First-principles data

crystal	space group	system	method	remark	mean nearest-neighbor separation [angstrom]	height difference between the highest and lowest nuclei in the film [angstrom]	minimum interatomic distance [angstrom]
CoAuC2Se2	Pc, no. 7	(010) slab, 11.3 Å film	GGA-PBE	-	1.901	11.51	1.811
orthorhombic iron tetraboride	-	(001) slab, 7.5 Å film	GGA-PBE	doubtful	1.738	5.812	1.637
ordered Cd0.8Zn0.2S0.4Se0.6	Imm2, no. 44	(100) slab, 6.2 Å film	GGA-PBEsol	-	2.447	4.666	2.249
MgCdZnO3	Imm2, no. 44	(100) slab, 5.0 Å film	GGA-PBEsol	-	1.953	3.479	1.876